Computed values

We ran r²SCAN+rVV10 on the interface between Cu(111) and ZrO<sub>2</sub>(111) (baddeleyite structure) and found that its equilibrium interfacial distance d<sub>0</sub> is 1.61 angstrom. We ran r²SCAN+rVV10 on the interface between Au(111) and Al<sub>2</sub>O<sub>3</sub>(0001) (corundum structure) and found that its equilibrium interfacial distance d<sub>0</sub> is 2.32 angstrom. We ran r²SCAN+rVV10 on the interface between Ba(110) and BeO(10−10) (wurtzite type) and found that its equilibrium interfacial distance d<sub>0</sub> is 2.60 angstrom. We ran r²SCAN+rVV10 on the interface between Ni(001) and La<sub>2</sub>SiO<sub>5</sub>(−101) (X1 oxyorthosilicate type) and found that its equilibrium interfacial distance d<sub>0</sub> is 1.63 angstrom.